DFT results

| Compound | Case | Theory | Remark | Result |
|---|---|---|---|---|
| OH-terminated anatase TiO2(001) (4.7 terminal OH nm⁻²) | Cl atom (in Cl3Ti; bonded to Ti, and to Ti of the surface) of the adsorbed product of the step O-H* + TiCl4 → O-TiCl3* + HCl, coverage = 0.78/nm2 | r2SCAN+rVV10 | the real surface's full reconstruction is left out; the product may have lower forms | Cl–Ti bond length 2.34 Å; interatomic distance of the Cl-Ti bond (adsorbate to substrate) 2.67 Å; perpendicular height above the outermost heavy atom of the adsorbate-free substrate 1.0 Å |
| bare C54-phase TiSi2(001) | Cl atom (bonded to Ti of the surface) of reacted TiCl4 (split into Cl3Ti (on Si and Ti) and Cl (on Ti)), coverage = 0.64/nm2 | r2SCAN+rVV10 | the thin slab distorts; the surface is metastable, as it has a lower form; other products may be lower | interatomic distance of the Cl-Ti bond (adsorbate to substrate) 2.27 Å; perpendicular height above the outermost heavy atom of the adsorbate-free substrate 2.4 Å |